First-principles data

compound & symmetry & system & functional & near-Fermi-level density of states (DOS, window half-width ≈ 0.4 eV) [states/eV per atom] \\
\hline
BiGaZr$_{6}$ & Pm$\bar{3}$ & substitutional scandium on the zirconium site (ScZr), 1 in 24 & r2SCAN meta-GGA & 1.123 \\
AlGa$_{3}$Rh$_{4}$La$_{2}$ & P$\bar{4}$m2 & neutral rhodium-on-gallium antisite (RhGa) (5-fold site), 30-atom cell & DFT (PBEsol) & 0.559 \\
V$_{3}$CaSb$_{4}$ & Fmmm & substitutional tungsten on the vanadium site (W$_{V}$) (site 1 of 2), 1 in 12 & BLYP & 0.847 \\
Nb5Te & Cmmm & - & MN15-L & 0.745 \\